First-principles data

Formula; Space group; Method; n(Er 5d) per atom summed over filled states; Centroid of the occupied Er 5d PDOS (EF = 0) [eV]; n(Co 3d) per atom summed over filled states; Centroid of the occupied Co 3d PDOS (EF = 0) [eV]; n(Ga 4s) per atom summed over filled states; Centroid of the occupied Ga 4s PDOS (EF = 0) [eV]
Er2CoGa8; P4/mmm, tetragonal; r2SCAN meta-GGA; 2.6; -3.02; 8.0; -1.84; 1.1; -6.53